DFT results

With LDA, we obtain for CuCrOS (Pm) a largest local spin magnetic moment μ_spin of 2.608 μ_B.
With PET-OMAD-S (machine-learned potential), we obtain for the (11-20) AlGaNAs surface (R3m) (thickness t = 3.5 Å) a surface energy γ of 0.3 J/m2.
With PBE+D3(BJ), we obtain for L12 MgAg3 a calculated VBM–CBM gap of 0.0 eV.
Calculations on a neutral vacancy on the Rh sublattice in RhAl3 intermetallic (Pm-3m) (Rh-rich limit, 32-atom supercell) with PET-OMat-S (machine-learned potential) yield a ΔE_f of 2.5 eV.
With rigid-ion Morse (force field), we obtain for the (11-20) surface of MgScAlO4 (R3m) (4.9 Å film) a surface energy γ of 1.7 J/m2.
Calculations on IrPtO4 (P-421m) with SevenNet-0 (machine-learned potential) yield a bulk modulus B of 236 GPa.
With PBEsol0, we obtain for CsRbSnI6 (cesium rubidium tin iodide) (F-43m) a calculated VBM–CBM gap of 1.3 eV.
Calculations on Co9S8 (I4/mmm) with LAK yield a density of electronic states g(E) within roughly 0.4 eV on either side of the Fermi level of 0.451 states/eV per atom.
Calculations on the (100) surface of La3Sc (Imm2) (3.6 Å film) with AM05 yield a work function Φ of 1.8 eV.
Calculations on the (100) facet of TiGaSb (titanium gallium antimonide) (Fdd2) (thickness t = 5.3 Å) with GGA-PBEsol yield a work function Φ of 4.5 eV.
Experimentally, Cu3AsSe4 (I-42m) has a band gap of 0.88 eV (298 K). Calculations on Cu3AsSe4 (Fmm2) with GGA-PBEsol yield a calculated VBM–CBM gap of 0.0 eV.
Calculations on the (100) facet of InGaAl2N4 (indium gallium aluminum nitride) (I-4) (thickness t = 6.9 Å) with GGA-PBE yield an average distance from each atom to its closest neighbor of 1.875 Å, a slab thickness d between the centres of the outermost atoms of 6.064 Å and a shortest interatomic distance of 1.494 Å.
Calculations on a neutral vacancy on the Al sublattice (next to 2 As, 1 P and 1 Sb) in Al3GaPSbAs2 (Amm2) (32-atom supercell) with GGA-PBE yield a mean outward displacement of first-shell atoms from the defect site of -0.237 Å and a greatest distance moved by any host atom of 0.755 Å.
Calculations on a neutral Ti vacancy in GeTiO4 (Cmmm) (24-atom cell) with HSE06 yield a calculated largest spacing between adjacent energy levels near the Fermi level of 2.399 eV, a calculated HOMO-LUMO energy gap ΔE_HL of 0.169 eV, a net spin magnetization integrated over the cell of 4 μ_B and a largest local spin magnetic moment μ_spin of 0.674 μ_B.
Experiment gives MgO (Fm-3m) an electron affinity of 1 eV. With GGA-PBEsol, we obtain for the (11-20) wurtzite MgO surface (P6_3mc) (thickness t = 5.0 Å) an electron affinity of 2.6 eV.
With GGA-PBEsol, we obtain for NaH (sodium hydride) (Fm-3m) a VRH shear modulus G of 20.41 GPa, a Young's modulus E in the Hill approximation of 47.76 GPa, an elastic stiffness c11 of 47.55 GPa, an elastic stiffness c12 of 12.40 GPa, an elastic stiffness c44 of 22.56 GPa and a ν_VRH of 0.170.